Calculated properties

According to DFT-r2SCAN, orthorhombic KNaS in No. 62 has an energy above the convex hull of 0.0 meV per atom, a cohesion energy of 2.92 eV atom⁻¹ and a crystal density of 2.09 g cm⁻³.